Computed values

When the reaction HfCl4 → HfCl3* + Cl* at a full inhibitor layer of CF3COOH (bound by CF3COOH → C2OF3* + O* + ½ H2; 3.4 per nm²) on bare W(110) (1.48 nm² cell, gas at 10 Pa) is calculated with transition-state theory on rev-vdW-DF2//r2SCAN+rVV10 (remark: not checked against measurements; from a constrained structure, not a true saddle; with estimated vibrations), the activation energy of the reaction from the adsorbed state, from the local Arrhenius slope at 250 °C is 0.07 eV, the common logarithm of the forward reaction rate coefficient (per second, from the adsorbed state) at 250 °C is 12.4, the log10 of the rate constant of the reverse reaction in s⁻¹ at 250 °C is 8.3 and the base-10 logarithm of the per-site forward rate in s⁻¹ at 250 °C, assuming no reverse reaction is 4.1.

When the reaction O-H* + Hf(NMe2)4 → O-Hf(NMe2)3* + HNMe2 (Hf(NMe2)4 = tetrakis(dimethylamido)hafnium) at a full inhibitor layer of bis(dimethylamino)dimethylsilane (bound by SiMe2(NMe2)2 + H* → SiC4H12N* + C2H7N; 1.8 per nm²) on amorphous Al2O3 with 7.2 OH per 100 Å² of surface (10 Pa gas pressure, 1.11 nm² cell) is calculated with transition-state theory on HSE06-D3(BJ)//r2SCAN+rVV10 (remark: not checked against measurements; one patch of a glass that a learned potential made; the slab has a lower form; the top may be a constrained point on the way into the layer; with estimated vibrations), the activation energy of the reaction from the adsorbed state, from the local Arrhenius slope at 250 °C is 0.37 eV, the common logarithm of the forward reaction rate coefficient (per second, from the adsorbed state) at 250 °C is 4.6, the log10 of the rate constant of the reverse reaction in s⁻¹ at 250 °C is 5.5 and the base-10 logarithm of the reactive sticking coefficient, 250 °C is -9.0.